{"compound": "rhombohedral GeSb2STe3", "space_group": "R3m, #160", "system": "neutral vacant S site, cell size N_atoms = 28", "method": "rev-vdW-DF2", "average nearest-neighbor outward relaxation at the defect site [angstrom]": -0.031, "displacement d_max of the most displaced host atom [angstrom]": 0.211}
{"compound": "tetragonal Ti2ZrPb3O9", "space_group": "P4mm, #99", "system": "F substitutional on O (site 6 of 6), 1/18 substitution", "method": "r2SCAN", "ΔE_sub [eV]": -0.29}
{"compound": "rhombohedral AlInCTe", "space_group": "R3m, #160", "system": "neutral vacant In site, supercell size: 28 atoms, reference: pure elements", "method": "PET-OMat-S (machine-learned potential)", "ΔE_f [eV]": 4.00}
{"compound": "orthorhombic HZO", "space_group": "Pmmn, #59", "system": "(010)-oriented surface, film 3.6 angstroms in thickness", "method": "PBEsol", "calculated band gap E_g [eV]": 3.64}